1. Bi4La2O9 (space group P-3c1): r²SCAN shifted to the HSE06 gap+SOC RI at 589 nm (polarization ⊥ c) 2.52, c-axis refractive index at 589 nm 2.44
2. C14H10F6N6 (space group C2/c): r²SCAN+rVV10 shifted to the HSE06 gap real part of the refractive index at 589 nm with the electric field 24° off the a axis 1.54, refractive index n_b at 589 nm 1.82, index of refraction at 589 nm for light polarized 32° from the c-axis 1.93
3. CsPbBF4Cl2 (space group P-4m2): r²SCAN shifted to the HSE06 gap+SOC RI at 589 nm (polarization ⊥ c) 1.86, c-axis refractive index at 589 nm 1.63
4. CoRb4Si2O7 (space group P-1): r²SCAN+U shifted to the HSE06 gap index of refraction at 589 nm for light polarized 10° from the c-axis 1.59, real part of the refractive index at 589 nm with the electric field 13° off the a axis 1.60, refractive index at 589 nm for light polarized at 49° to b 1.64
5. Fe3RbP3O8F6 (space group C2/c): r²SCAN+U shifted to the HSE06 gap index of refraction at 589 nm for light polarized 23° from the c-axis 1.56, real part of the refractive index at 589 nm with the electric field 36° off the a axis 1.57, refractive index n_b at 589 nm 1.58
6. In5Se5Br (space group Pmn21): r²SCAN+rVV10 shifted to the HSE06 gap index of refraction for a-polarized light (589 nm) 3.53, refractive index n_b at 589 nm 3.52, c-axis refractive index at 589 nm 3.36
7. Sr5As4 (space group Cmce): r²SCAN+rVV10 shifted to the HSE06 gap index of refraction for a-polarized light (589 nm) 3.12, refractive index n_b at 589 nm 3.10, c-axis refractive index at 589 nm 3.25
8. CrFeO2Br2 (space group Pmm2): r²SCAN+U+rVV10 shifted to the HSE06 gap index of refraction for a-polarized light (589 nm) 2.49, refractive index n_b at 589 nm 2.22, c-axis refractive index at 589 nm 2.32